## orthorhombic AgGe4K3 (No. 59)
r2SCAN results
hole effective mass along c: 0.17 mₑ
m*h,a: 0.76 mₑ

## Sr4Pt2Ga3 (C2/m)
r2SCAN results
maximum ρλ over the transport axes: 47.6 ×10⁻¹⁶ Ω m²

## trigonal AgBr8Fe2Rb (No. 147)
r2SCAN+U+rVV10 results
average QTAIM atomic volume of Rb: 31.1 Å³
average QTAIM atomic volume of Ag: 19.3 Å³
average QTAIM atomic volume of Fe: 12.5 Å³
average QTAIM atomic volume of Br: 36.9 Å³

## orthorhombic Ba3InP3 (No. 62)
r2SCAN+rVV10 shifted to the HSE06 gap results
theoretical blueshift of the absorption onset from the bandgap: 0.34 eV
threshold energy for direct absorption of 10 per micrometer: 2.39 eV
α_dir(589 nm): 7.4 per μm
ideal solar cell efficiency for a 0.5 μm thick absorber with direct absorption only: 22.8 %